First-principles data

## ScZrPd4Ga2 in #187
MACE-MPA-0 (machine-learned potential) results
remark: without LO-TO splitting
top zone-centre optical mode: 206 cm^-1

## AgZn2GaTe4 in I-42m
GGA-PBEsol results
remark: without LO-TO splitting
top zone-centre optical mode: 205 cm^-1

## K2CoF2Br2 in #12
HISS results
remark: without LO-TO splitting
top zone-centre optical mode: 480 cm^-1

## HfSH2 in #31
GGA-PBEsol results
remark: without LO-TO splitting
top zone-centre optical mode: 1463 cm^-1

## ZrNiCuAl in P-3m1
PET-OMat-S (machine-learned potential) results
remark: without LO-TO splitting
top zone-centre optical mode: 327 cm^-1

## RuCoAl in #63
HSE results
remark: without LO-TO splitting
top zone-centre optical mode: 397 cm^-1

## TiAu4 in #87, +1.6% (110) biaxial strain
r²SCAN results
remark: without LO-TO splitting
top zone-centre optical mode: 194 cm^-1

## HfTi2O6 in Cm
r²SCAN results
remark: without LO-TO splitting
top zone-centre optical mode: 805 cm^-1